{"formula": "Fe3In16La4", "sg": "P4/mmm", "xc": "r2SCAN meta-GGA", "La 5d projected DOS at the Fermi level (states/eV per La atom)": 0.39, "La 4f projected DOS at the Fermi level (states/eV per La atom)": 0.12, "Fe 3d projected DOS at the Fermi level (states/eV per Fe atom)": 0.87, "In 5s projected DOS at the Fermi level (states/eV per In atom)": 0.061, "In 5p projected DOS at the Fermi level (states/eV per In atom)": 0.22}
{"formula": "ScTiAg4", "sg": "P4/mmm", "xc": "r2SCAN meta-GGA", "Sc 3d projected DOS at the Fermi level (states/eV per Sc atom)": 0.41, "Ti 3d projected DOS at the Fermi level (states/eV per Ti atom)": 1.00, "Ag 4d projected DOS at the Fermi level (states/eV per Ag atom)": 0.025}
{"formula": "La3Zn4Ga2", "sg": "C2/m", "xc": "r2SCAN meta-GGA", "La 5d projected DOS at the Fermi level (states/eV per La atom)": 1.04, "La 4f projected DOS at the Fermi level (states/eV per La atom)": 0.082, "Zn 3d projected DOS at the Fermi level (states/eV per Zn atom)": 0.011, "Ga 4s projected DOS at the Fermi level (states/eV per Ga atom)": 0.012, "Ga 4p projected DOS at the Fermi level (states/eV per Ga atom)": 0.41}
{"formula": "GeNi2", "sg": "Pmmn", "xc": "r2SCAN meta-GGA", "Ni 3d projected DOS at the Fermi level (states/eV per Ni atom)": 0.39, "Ge 4s projected DOS at the Fermi level (states/eV per Ge atom)": 0.049, "Ge 4p projected DOS at the Fermi level (states/eV per Ge atom)": 0.18}
{"formula": "EuRu2GeAs", "sg": "I4mm", "xc": "r2SCAN meta-GGA", "As 4p projected DOS at the Fermi level (states/eV per As atom)": 0.15}
{"formula": "CoHf4Rh3", "sg": "I4/mmm", "xc": "r2SCAN meta-GGA", "Hf 5d projected DOS at the Fermi level (states/eV per Hf atom)": 0.64, "Co 3d projected DOS at the Fermi level (states/eV per Co atom)": 0.25, "Rh 4d projected DOS at the Fermi level (states/eV per Rh atom)": 0.65}
{"formula": "Ga3PtSc3", "sg": "C2/m", "xc": "r2SCAN meta-GGA", "Sc 3d projected DOS at the Fermi level (states/eV per Sc atom)": 0.71, "Pt 5d projected DOS at the Fermi level (states/eV per Pt atom)": 0.20, "Ga 4s projected DOS at the Fermi level (states/eV per Ga atom)": 0.015, "Ga 4p projected DOS at the Fermi level (states/eV per Ga atom)": 0.27}
{"formula": "AsSe5Y5", "sg": "C2/m", "xc": "r²SCAN+rVV10", "Y 4d projected DOS at the Fermi level (states/eV per Y atom)": 0.52, "As 4s projected DOS at the Fermi level (states/eV per As atom)": 0.002, "As 4p projected DOS at the Fermi level (states/eV per As atom)": 0.063, "Se 4p projected DOS at the Fermi level (states/eV per Se atom)": 0.052}